DFT results

* stack of orthorhombic Hf0.5Zr0.5O2 between W(001) electrodes, interface 2: DFT-r2SCAN (remark: one small model of the interface) W–O bond density at the electrode/oxide interface 9.0 per nm², mean interfacial bond length d(W-O), electrode to oxide 1.98 Å, W–Zr bond density at the electrode/oxide interface 1.5 per nm², mean interfacial bond length d(W-Zr), electrode to oxide 3.34 Å